{"formula": "ordered W0.5Mo0.5N", "sg": "No. 156", "xc": "PET-OMat-S (machine-learned potential)", "min. optical phonon freq. at Γ (imag. as negative) [cm-1]": -50.47}
{"formula": "ordered HfSn0.5Si0.25Ge0.25O4", "sg": "No. 47", "case": "-1% [010] uniaxial strain", "xc": "PBE", "effective mass of electrons [m₀]": 0.35}
{"formula": "Sr2PbNbO6", "sg": "No. 87", "xc": "MACE-MPA-0 (machine-learned potential)", "min. optical phonon freq. at Γ (imag. as negative) [cm-1]": -121.8}
{"formula": "Ru2CoAg", "sg": "Pmmm", "xc": "PBE", "density of states within about 0.2 eV of the Fermi energy [states/eV per atom]": 1.418, "spin polarization P close to the Fermi level [%]": -11.42, "largest single-site spin moment (m_max) [μ_B]": 0.886, "directionally averaged bare plasma frequency [eV]": 5.196, "product of resistivity and electron mean free path, averaged over directions [10⁻¹⁶ Ω m²]": 6.950}
{"formula": "InNbO4", "sg": "P-4m2", "xc": "HSE06", "calculated electronic band gap [eV]": 3.37}
{"formula": "NaMgAs", "sg": "No. 129", "case": "external pressure of 2 GPa", "xc": "HSE06@PBE", "calculated electronic band gap [eV]": 1.98}
{"formula": "LaBiN2Br2", "sg": "No. 25", "xc": "PBE+D3(BJ)", "calculated electronic band gap [eV]": 0.00}
{"formula": "SrBiO3", "sg": "P21/c", "case": "+4.5% biaxial strain in the (001) plane, other dimensions held", "xc": "HSE06@PBE", "calculated lowest direct band-gap energy E_dir [eV]": 1.689}
{"formula": "ordered In0.5Ga0.5As0.5P0.5", "sg": "No. 25", "xc": "PET-OMAD-S (machine-learned potential)", "B0 [GPa]": 64}
{"formula": "BiRuO3", "sg": "No. 161", "case": "biaxially strained by +1% in the (0001) plane", "xc": "PBEsol", "strain along the (0001) plane normal [%]": -1.063}
{"formula": "NbZr2O6", "sg": "No. 164", "case": "biaxially strained by +2.4% in the (0001) plane", "xc": "WC", "remark": "doubtful: the average over energy may be far from the value at the Fermi level itself, and can even change the other way", "density of states within about 0.2 eV of the Fermi energy [states/eV per atom]": 0.656}
{"formula": "L12 Ni3Mn", "sg": "No. 221", "xc": "PBEsol", "density of states within about 0.2 eV of the Fermi energy [states/eV per atom]": 1.086, "Fermi velocity averaged over the Fermi surface [10⁵ m/s]": 2.281, "spin polarization P close to the Fermi level [%]": 6.05, "largest single-site spin moment (m_max) [μ_B]": 3.144, "expt.": "ordered moment 3.18 μB (for Mn, ordered alloy, average Mn moment)"}